{"formula": "ordered AlP0.2As0.8", "sg": "R3m, no. 160", "case": "(11-20) surface, 4.0 Å thin film", "xc": "PBE", "γ_surf [J/m²]": 0.58}
{"formula": "In4As3N", "sg": "P-43m", "xc": "PET-MAD-S 1.6 (machine-learned potential)", "ΔH_mix relative to InN (F-43m) and InAs (F-43m) [meV per atom]": 120.8}
{"formula": "Ga3AlP3Sb", "sg": "Pmm2", "xc": "SCAN", "remark": "doubtful", "m_e* [mₑ]": 0.18}
{"formula": "Na4SiGeS5O", "sg": "Cm, no. 8", "xc": "r²SCAN", "remark": "doubtful: it includes the strain energy of another functional's geometry", "ΔH_mix relative to Na4SiGeO6 (Cm) and Na4SiGeS6 (Cm) [meV per atom]": -12.02}
{"formula": "Ga2Li3Ag3", "sg": "P-6m2, no. 187", "case": "Cd on the Ag site (Cd_{Ag}), substituted fraction x = 1/9", "xc": "PBEsol", "substitution energy E_sub [eV]": 0.00}
{"formula": "Zr2Sn2SSe7", "sg": "Cm", "xc": "PBE+D3(BJ)", "formation energy from the elements [eV atom⁻¹]": -0.82}
{"formula": "GaIn2Sb2As", "sg": "Imm2, no. 44", "case": "(010) surface, 13.3 Å thin film", "xc": "HSEsol", "calculated energy band gap [eV]": 0.55}
{"formula": "Y2CH2", "sg": "P-3m1, no. 164", "case": "(11-20) surface, 5.4 Å thin film", "xc": "revPBE", "remark": "doubtful: it includes the strain energy of another functional's geometry", "γ_surf [J/m²]": 1.57}
{"formula": "TaNbC2", "sg": "P-6m2", "case": "(11-20) surface, 9.1 Å film", "xc": "PBEsol", "work function [eV]": 3.99}
{"formula": "ordered W0.5Mo0.5Te2", "sg": "Pm, no. 6", "xc": "PBE+D3(BJ)", "mean interlayer distance [Å]": 6.693}
{"formula": "Ta2ScYO8", "sg": "P2, no. 3", "xc": "r²SCAN+rVV10", "remark": "doubtful: it includes the strain energy of another functional's geometry", "formation energy from the elements [eV atom⁻¹]": -3.59}
{"formula": "CdSn2O3", "sg": "C2/m", "case": "N substituting for O (next to 1 Cd and 3 Sn), 1 in 18", "xc": "r²SCAN+rVV10", "remark": "doubtful: it includes the strain energy of another functional's geometry", "substitution energy E_sub [eV]": 3.67}
{"formula": "vulcanite (cupric telluride)", "sg": "Pmmn, no. 59", "case": "2D slab, number of layers: 3", "xc": "PBE+D3(BJ)", "near-Fermi-level density of states (DOS, window half-width ≈ 0.2 eV) [states/eV per atom]": 0.366}
{"formula": "Ga2Al3As5", "sg": "R3m", "case": "(11-20) surface, 6.1 Å film", "xc": "PBEsol", "CBM depth below vacuum [eV]": 4.87}
{"formula": "GeSiO4", "sg": "P21/c", "case": "(010) surface, 10.9 Å film", "xc": "r²SCAN+D3(BJ)-ATM", "calculated energy band gap [eV]": 3.83}
{"formula": "zinc gallium sulfide (ZnGa2S4)", "sg": "I-42m, no. 121", "case": "(101) surface, 14.0 Å thin film", "xc": "PBE+U", "remark": "doubtful: it includes the strain energy of another functional's geometry", "γ_surf [J/m²]": 0.51}
{"formula": "Hf4SSe6Te", "sg": "Pm, no. 6", "xc": "PBE+D3(BJ)", "calculated energy of the lowest unoccupied state relative to the highest occupied state [eV]": 0.000}
{"formula": "B6N3As2P", "sg": "P31m, no. 157", "xc": "PBE", "remark": "doubtful: the cell and its end members may not have kept one structure", "ΔH_mix relative to B2NP (P3m1) and B2NAs (P3m1) [meV per atom]": 0.257}
{"formula": "MoAs2", "sg": "C2/m", "xc": "PBEsol", "formation energy from the elements [eV atom⁻¹]": -0.31}
{"formula": "damiaoite (In2Pt)", "xc": "revTPSS", "near-Fermi-level density of states (DOS, window half-width ≈ 0.4 eV) [states/eV per atom]": 0.372}
{"formula": "Al9Nb3Ti4", "sg": "P4/mmm, no. 123", "case": "neutral antisite Al on the Ti sublattice (Al_{Ti}) (site 3 of 3), supercell of 32 atoms", "xc": "PBEsol", "near-Fermi-level density of states (DOS, window half-width ≈ 0.4 eV) [states/eV per atom]": 0.571}
{"formula": "MoIrO5", "sg": "Amm2, no. 38", "xc": "PET-MAD-S 1.6 (machine-learned potential)", "lowest zone-center optical phonon frequency (negative if imaginary) [1/cm]": 69.92}
{"formula": "Zn4Mg2S3Te3", "sg": "Cm, no. 8", "xc": "r²SCAN+rVV10+SOC", "calculated energy band gap [eV]": 0.93}
{"formula": "ordered ZnTe0.25Se0.75", "sg": "P-43m, no. 215", "case": "neutral vacant Zn site (Va_{Zn}), 32 atoms per supercell, pure elements as reference", "xc": "PET-OMat-S (machine-learned potential)", "E_f [eV]": 2.65}